Computed values

We ran PBE on ZrW3Si4 (space group Pmm2) and found that its electronic density of states near the Fermi level (within about 0.2 eV) is 0.422 states/eV per atom. We ran LDA on IPW (space group P-6m2) (pressurized to 1 GPa) and found that its electronic density of states near the Fermi level (within about 0.2 eV) is 0.527 states/eV per atom. We ran PBEsol on AsCaMn2P (space group P3m1) (pressurized to 4 GPa) and found that its electronic density of states near the Fermi level (within about 0.2 eV) is 0.536 states/eV per atom and its maximum site-projected spin moment is 3.111 μB. When hcp chromium is calculated with PBE, the electronic density of states near the Fermi level (within about 0.2 eV) is 1.557 states/eV per atom and the average Fermi velocity is 3.149 10⁵ m/s. When HfNb2C2Si (space group P3m1) is calculated with PBE, the electronic density of states near the Fermi level (within about 0.2 eV) is 0.437 states/eV per atom. We ran AM05 on CHfN2Ti2 (space group P3m1) and found that its electronic density of states near the Fermi level (within about 0.2 eV) is 0.361 states/eV per atom. When CsCuI3 (space group P63/mmc) (on the lattice of CsMnI3) is calculated with r2SCAN+rVV10, the electronic density of states near the Fermi level (within about 0.2 eV) is 0.841 states/eV per atom and the maximum site-projected spin moment is 0.333 μB. We ran PBE on hcp gold (space group P6_3/mmc) (shear strain of +5.4% between the [1-100] and [0001] directions) and found that its electronic density of states near the Fermi level (within about 0.2 eV) is 0.310 states/eV per atom, its average Fermi velocity is 12.66 10⁵ m/s and its shearing stress is 1.040 GPa. We ran LDA on Co2Ag2AlSb (space group P3m1) (remark: doubtful) and found that its electronic density of states near the Fermi level (within about 0.2 eV) is 0.834 states/eV per atom. When Cr3MoN2 (space group Imm2) (on the lattice of Ti3MoN2) is calculated with LDA (remark: doubtful), the electronic density of states near the Fermi level (within about 0.2 eV) is 0.859 states/eV per atom. When fcc lanthanum is calculated with LDA, the electronic density of states near the Fermi level (within about 0.2 eV) is 1.703 states/eV per atom, the average Fermi velocity is 4.456 10⁵ m/s and the energy relative to hcp is -34.04 meV atom⁻¹. When BiSbSeZn (space group P4/nmm) (pressurized to 3 GPa) is calculated with r²SCAN, the electronic density of states near the Fermi level (within about 0.2 eV) is 0.221 states/eV per atom. We ran LDA on Co2Fe3Mn (space group P4/mmm) (constrained to the Fe3Co2Pt lattice) and found that its electronic density of states near the Fermi level (within about 0.2 eV) is 0.873 states/eV per atom, its spin polarization near E_F is -5.09 % and its maximum site-projected spin moment is 2.842 μB. When CdGe2SiTe5 (space group P3m1) (-1.6% biaxial strain in the (0001) plane) is calculated with rev-vdW-DF2, the electronic density of states near the Fermi level (within about 0.2 eV) is 0.560 states/eV per atom and the mean biaxial stress (tension positive) is -0.667 GPa. When Mg2CdZnSe4 (space group P4/mmm) (-0.75% biaxial strain in the (110) plane) is calculated with PBEsol (remark: doubtful), the electronic density of states near the Fermi level (within about 0.2 eV) is 0.113 states/eV per atom. When RbBi2 (space group Fd-3m) is calculated with LDA (remark: doubtful: the k-mesh, or the interpolation on it, may be too coarse), the electronic density of states near the Fermi level (within about 0.2 eV) is 0.668 states/eV per atom. We ran PBEsol on Al3Cu (space group R-3m) and found that its electronic density of states near the Fermi level (within about 0.2 eV) is 0.412 states/eV per atom and its average Fermi velocity is 9.190 10⁵ m/s. We ran PBEsol on B2HfTi (space group P2_1/m) (biaxially strained by +0.5% in the (001) plane) and found that its electronic density of states near the Fermi level (within about 0.2 eV) is 0.518 states/eV per atom. When O5VW (space group I4mm) is calculated with PBE, the electronic density of states near the Fermi level (within about 0.2 eV) is 0.327 states/eV per atom. We ran r²SCAN on CoMn2Ni (space group P2/m) and found that its electronic density of states near the Fermi level (within about 0.2 eV) is 1.523 states/eV per atom and its average Fermi velocity is 2.710 10⁵ m/s. When LaIrGe3 (space group I4mm) (+2% biaxial strain in the (001) plane) is calculated with r²SCAN, the electronic density of states near the Fermi level (within about 0.2 eV) is 0.317 states/eV per atom, the E_strained − E_unstrained is 8.982 meV atom⁻¹ and the mean biaxial stress (tension positive) is 3.587 GPa. When Hf2P (space group P-62m) is calculated with PBEsol, the electronic density of states near the Fermi level (within about 0.2 eV) is 0.649 states/eV per atom. When CuAlO2 (copper aluminum oxide) (space group P3m1) is calculated with PBEsol (remark: doubtful), the electronic density of states near the Fermi level (within about 0.2 eV) is 0.237 states/eV per atom. When L12 AuCu3 (space group Pm-3m) (under biaxial strain of +1.6% in the (001) plane, other dimensions fixed) is calculated with r²SCAN, the electronic density of states near the Fermi level (within about 0.2 eV) is 0.283 states/eV per atom, the E_strained − E_unstrained is 6.333 meV atom⁻¹ and the mean biaxial stress (tension positive) is 4.973 GPa.